First-principles data

HSE06 on r2SCAN geometries run on amorphous InGaZnO4, O atom (bonded to 2 In, 1 Ga and 1 Zn; 3.12 Å from the defect) at an O vacancy holding two H (charge +2; as one H on metal and a hydroxyl; the missing O was bonded to 1 Ga and 3 Zn; nearest metals Zn at 1.8 Å, Zn at 1.9 Å, Zn at 2.7 Å, Ga at 3.1 Å and In at 3.4 Å) (remark: such values missed their lab check; a learned potential made the glass) finished: ¹⁷O NMR quadrupolar coupling parameter C_Q = -3.06 MHz